Computed values

r2SCAN+rVV10 gives the reaction H2(g) + F* → H* + HF(g) (exchange with a surface group; the two bonds swap partners) at a surface Si atom on F-covered Si(111) (1.15 nm² cell) (remark: not checked against measurements) an adsorption energy before reaction (negative if bound) of -0.03 eV, an overall reaction energy, from separated reactants to separated products of 0.93 eV, a pre-desorption reaction energy, from separated reactants to adsorbed products of 0.71 eV and a desorption energy of the gas-phase product of 0.22 eV. RPBE//r2SCAN+rVV10 gives the reaction Si2H6(g) + H* → Si2H5* + H2(g) (exchange with a surface group; the molecule's Si atom gives one of its own H atoms to the leaving group, and takes the surface's) at a surface Ge atom on hydrogen-passivated germanium (111) surface (A = 1.25 nm² per surface cell) (remark: not checked against measurements) an adsorption energy before reaction (negative if bound) of 0.17 eV, an overall reaction energy, from separated reactants to separated products of -0.03 eV, a pre-desorption reaction energy, from separated reactants to adsorbed products of -0.02 eV and a desorption energy of the gas-phase product of -0.01 eV. r2SCAN+rVV10 gives the etch step (*Ge)Si(OH)3 + H2O(g) → *GeH + Si(OH)4(g) (H2O breaking the last Si-Ge back bond; once the site has reacted with 2 H2O) on (100)-oriented Si₀.₅Ge₀.₅ with a 2×1 surface whose dimer atoms each carry one H (initial d(Si-O) = 1.63, 1.64, 1.64 Å and d(Si-Ge) = 2.39 Å at the reacting Si, 2.39 Å bond broken, cell area 1.22 nm²) (remark: not checked against measurements; one random arrangement of the alloy) a reactant adsorption energy (negative if bound) of -0.48 eV. r2SCAN+rVV10 predicts that the etch step (*O)3SiF + CF4(g) → (*O)2SiF2 + *OCF3 (CF4 breaking the Si-O back bond) on amorphous SiO2 with 4.1 OH per nm² (at the Si that starts bonded to F at 1.56, O at 1.61, O at 1.62 and O at 1.63 Å, whose 1.63 Å bond breaks, 1.45 nm² cell) (remark: not checked against measurements; one patch of a glass that a learned potential made; one site of one small amorphous model; the surface is metastable, as it has a lower form) has a reactant adsorption energy (negative if bound) of -0.61 eV and a product energy relative to the separated reactants of -1.74 eV. RPBE//r2SCAN+rVV10 gives the reaction O-H* + GaEt3 → O-GaEt2* + C2H6 (first ligand exchange) on hydroxylated monoclinic HfO₂(1̄11) with 2.3 terminal and 2.3 bridging OH/nm² (A = 1.31 nm² per surface cell) (remark: not checked against measurements) an adsorption energy before reaction (negative if bound) of 0.31 eV and an E_rxn at the most stable site found (separated products vs. separated reactants) of -1.24 eV. RPBE//r2SCAN+rVV10 gives the reaction H2S → SH* + H* (dissociative adsorption) on bare (0001) surface of α-Al₂O₃ (A = 1.37 nm² per surface cell) (remark: not checked against measurements) an adsorption energy before reaction (negative if bound) of -0.51 eV, a reaction energy from separated reactants to product of -0.99 eV and an energy of the product at the best site found, relative to the separated reactants of -1.19 eV.